{"formula": "MnRu3Al2", "sg": "P4/mmm", "xc": "DFT (LDA)", "remark": "not the ground state", "density of states within about 0.2 eV of the Fermi level [states/eV per atom]": 0.679, "spin polarisation near the Fermi level [%]": 35.81, "largest spin moment on one atom [μB]": 2.252, "orbital moment of the most magnetic element [μB]": 0.038}
{"formula": "PuRh3", "sg": "Pm-3m", "xc": "PET-OMat-S (machine-learned potential)", "remark": "without LO-TO splitting", "highest zone-center phonon frequency [cm⁻¹]": 170}
{"formula": "Hf4InGe", "sg": "Cmmm", "xc": "DFT-r2SCAN", "volume [Å³ per atom]": 20.5}
{"formula": "MnPd2PtNi4", "sg": "P4/mmm", "xc": "DFT-r2SCAN", "calculated band gap [eV]": 0.00}
{"formula": "CdMn3Se2Te2", "sg": "R3m", "xc": "PBEsol+DMFT", "remark": "not the ground state", "largest lasting moment of a d shell in the paramagnet [μB]": 4.846, "largest instantaneous moment of a d shell [μB]": 4.862}
{"formula": "carbon diselenide", "sg": "Pa-3", "case": "0.5 GPa", "xc": "GW (G₀W₀@PBE)", "calculated band gap [eV]": 4.03}
{"formula": "HfNbTaTiC4", "sg": "P-1", "case": "biaxial ε∥ = -0.8%, (100) plane", "xc": "BEEF-vdW", "density of states within about 0.4 eV of the Fermi level [states/eV per atom]": 0.294}
{"formula": "C12H18Cd2Cl4N6Se2", "sg": "P-1", "xc": "HSE06+D3", "calculated smallest direct gap [eV]": 3.718}
{"formula": "W2PtAl3", "sg": "R-3m", "xc": "HSEsol+SOC", "volume [Å³ per atom]": 14.3}
{"formula": "Hf2MnIr2NiAl2", "sg": "P-4m2", "xc": "DFT-PBEsol", "volume [Å³ per atom]": 14.5}
{"formula": "Fe3As2O8", "sg": "P-1", "case": "biaxial ε∥ = -2%, (001) plane", "xc": "PBEsol+DMFT", "largest lasting moment of a d shell in the paramagnet [μB]": 3.866, "largest instantaneous moment of a d shell [μB]": 3.884}
{"formula": "Fe3AlInSi3", "sg": "P-1", "case": "-1% biaxial strain in the (001) plane", "xc": "GW (G₀W₀@HSE06)", "remark": "doubtful", "calculated smallest direct gap [eV]": 1.226}